| compound | case | theory | remark | result |
|---|---|---|---|---|
| Si(100)-(2×1), with one NH2 and one H on each dimer, and every NH2 on the same side of the row | C atom (in C5H8O2; bonded to H and 2 C) of reacted acetylacetone (enol) (inserted into a surface Si-Si bond), coverage 0.85 per nm² | PBEsol ΔSCF on r2SCAN+rVV10 geometries | not checked against measurements; other products may be lower | C 1s BE shift (ref. C bound to H and 2 C in Hacac vapor) -1.96 eV |
| clean Ir(111) surface | C atom (bonded to H and 2 C, and to Ir of the surface; C-C 1.48 to 1.52 Å, C-surface Ir 2.12 Å; one of 3 alike) of intact adsorbed CpH, at a coverage of 0.98/nm² | RPBE ΔSCF on r2SCAN+rVV10 geometries | not checked against measurements | core-level C 1s binding-energy shift (relative to C bonded to H and 2 C in gaseous CpH, 1.35 and 1.46 Å from its heavy neighbours, after adding the adsorbate-free surface's work function) -1.22 eV |
| dried non-crystalline SiO2 with strained, surface-exposed Si and free OH at an areal density of 1.4 nm⁻² | C atom (bonded to H and 2 N) of intact adsorbed imidazole, at a coverage of 0.69/nm² | PBEsol ΔSCF on r2SCAN+rVV10 geometries | not checked against measurements; one small patch, and a learned potential made the glass; the surface is metastable, as it has a lower form | core-level C 1s binding-energy shift (relative to C bonded to H and 2 N in gaseous imidazole) 1.73 eV |
| bare Mo(110) | C atom (in C10H9ClHf; bonded to H, 2 C and Hf; one of 7 alike) of reacted HfCp2Cl2 (split into C10H9ClHf (on Mo), H (on Mo) and Cl (on Mo)), coverage 0.89 per nm² | r2SCAN ΔSCF on r2SCAN+rVV10 geometries | not checked against measurements; other products may be lower | core-level C 1s binding-energy shift (relative to C bonded to H, 2 C and Hf in gaseous HfCp2Cl2, after adding the adsorbate-free surface's work function) -0.90 eV; initial-state part of the C 1s shift (relative to C bonded to H, 2 C and Hf in gaseous HfCp2Cl2, after adding the adsorbate-free surface's work function) 1.25 eV; final-state (screening) part of the C 1s shift (relative to C bonded to H, 2 C and Hf in gaseous HfCp2Cl2, after adding the adsorbate-free surface's work function) -2.15 eV |
| bare Ru(0001) | C atom (bonded to 3 H and C) of intact adsorbed acetic acid, coverage 0.99 per nm² | RPBE ΔSCF on r2SCAN+rVV10 geometries | not checked against measurements; the hole is probably overscreened in this small cell; a charge-transfer final state, so the main line may lie higher | C 1s core-level shift relative to C bonded to 3 H and one C in gas-phase AcOH after adding the work function of the adsorbate-free surface -0.72 eV |
| amorphous Al2O3 with 7.2 OH per nm² | C atom (bonded to O and Co; one of 2 alike) of intact adsorbed CoCp(CO)2, coverage 0.90 per nm² | HSE06 ΔSCF on r2SCAN+rVV10 geometries | not checked against measurements; one small patch, and a learned potential made the glass; the surface is metastable, as it has a lower form | core-level C 1s binding-energy shift (relative to C bonded to O and Co in gaseous CoCp(CO)2) 0.12 eV |
| clean Pt(111) surface | C atom (in C8H10O2Ru; bonded to 2 H, C and Ru; one of 2 alike) of the adsorbed product of the step Ru(dmbd)(CO)3 → Ru(dmbd)(CO)2* + CO* (dmbd = 2,3-dimethylbutadiene), at a coverage of 0.94/nm² | PBEsol ΔSCF on r2SCAN+rVV10 geometries | not checked against measurements; the program warned about the relaxation's electronic state; the product may have lower forms | core-level C 1s binding-energy shift (relative to C bonded to 2 H, C and Ru in gaseous Ru(dmbd)(CO)3, after adding the adsorbate-free surface's work function) -0.72 eV |
| bare non-crystalline InGaZnO4 | C atom (in C2H5; bonded to 3 H and C) of reacted GaEt3 (split into C4H10Ga (on O) and C2H5 (on Ga)), at a coverage of 0.86/nm² | PBEsol ΔSCF on r2SCAN+rVV10 geometries | not checked against measurements; one small patch, and a learned potential made the glass; other products may be lower | ΔE_B(C 1s) relative to C bound to 3 H and C in the free Ga(C2H5)3 molecule -0.28 eV |
| hydroxylated monoclinic HfO2(-111), with 2.3 terminal OH and 2.3 bridging OH per nm² | C atom (bonded to 3 H, N and Hf) of intact adsorbed Hf(NEtMe)4, coverage 0.76 per nm² | HSE06 ΔSCF on r2SCAN+rVV10 geometries | not checked against measurements | C 1s core-level shift relative to C bonded to 3 H and one N in gas-phase Hf(NEtMe)4 -0.93 eV |
| SiO2 on the polar faces of 4H-SiC | added C atom (bonded to 1 H at 1.10 Å, 1 O at 1.47 Å and 2 Si at 1.84 to 1.97 Å; 1.0 Å into the amorphous SiO2 from the interface at the Si face (0001) of 4H-SiC) at interstitial C (charge 0; 1.0 Å into the amorphous SiO2 from the interface at the Si face (0001) of 4H-SiC) in a stack | r2SCAN ΔSCF on HSE06 geometries | atoms' shifts narrowly missed their lab check; one small model of the interface; a bond of the stack has broken; includes this model's interface dipole | C 1s core-level shift (CLS) referenced to the average binding energy inside the 4H-SiC with the defect absent 1.67 eV |
| germanium-I | F at an interstitial site next to a C substitutional, at the measured lattice, charge +1, atom: C with 4 Ge at 2.03 to 2.11 Å, part of the defect | r2SCAN ΔSCF | such values missed their lab check; one k-point can split like atoms by about 0.3 eV | C 1s XPS chemical shift vs. C on the Ge site (q = 0) 0.15 eV; initial-state contribution to the C 1s core-level shift relative to substitutional C on the Ge site in charge state 0 0.10 eV; final-state component of the C 1s CLS (vs. C_Ge with q = 0) 0.05 eV |
| clean NiSi(010) (Pnma setting, b the shortest axis) | C atom (bonded to 3 H and Si; one of 3 alike) of intact adsorbed SiHMe3, at a coverage of 0.89/nm² | RPBE ΔSCF on r2SCAN+rVV10 geometries | not checked against measurements; the thin slab distorts; the surface is metastable, as it has a lower form; the hole is probably overscreened in this small cell | core-level C 1s binding-energy shift (relative to C bonded to 3 H and Si in gaseous SiHMe3, after adding the adsorbate-free surface's work function) -0.80 eV |